According to r²SCAN+rVV10, a surface O atom (bonded to 2 Ti, and to Ti of the adsorbate; 0.9 Å below the adsorbate-free surface's top heavy atom) beside the adsorbed product of the step O-H* + TiCl4 → O-TiCl3* + HCl on hydroxylated anatase TiO2(001), with 4.7 terminal OH per nm² (coverage 0.78 per nm²) (remark: the real surface's full reconstruction is left out; the product may have lower forms) has a minimum O–Ti bond length of 1.94 Å, a distance from O to its farthest bonded Ti neighbor of 2.60 Å and an O–Ti bond length to the adsorbate of 1.81 Å.